Simulation summary

Within DFT (LDA), ZnLaPO [R-3m, rhombohedral] is found to have a V/N of 18 Å^3/atom.

VZrSb [I4/mmm, tetragonal] was studied in DFT-PBEsol, where its V/N equals 19 Å^3/atom.

Within rVV10, GeBi2Se4 [R-3m] (at 0.5 GPa) is found to have a V/N of 28 Å^3/atom.

Within HSE06+D3, PSeCl [P3m1, trigonal] is found to have a V/N of 22 Å^3/atom.

Within r2SCAN+rVV10, Rh2ZrSc [P4/mmm, tetragonal] is found to have a V/N of 17 Å^3/atom.

MnFePt2 [I-4m2] was studied in TM, where its V/N equals 14 Å^3/atom.

RbNaCdF6 [P312] was studied in DFT (LDA), where its V/N equals 17 Å^3/atom.

Within r2SCAN+D4, InBSb2 [P-4m2, tetragonal] (+2% uniaxial strain along [100]) is found to have a V/N of 26 Å^3/atom.

Within DFT-HSE06, MgAu4Sn [F-43m] is found to have a V/N of 20 Å^3/atom.

Within DFT-PBEsol, Cu2LaGe2 [I4/mmm, tetragonal] is found to have a V/N of 18 Å^3/atom.

Within DFT-PBEsol, Cu3GaSc2O6 [C2/m, monoclinic] (remark: doubtful: it relaxed to a cell whose proportions differ from the given one's by over 8%) is found to have a V/N of 12 Å^3/atom.

KRbPdO2 [C2/m] was studied in MACE-MPA-0 (machine-learned potential), where its V/N equals 18 Å^3/atom.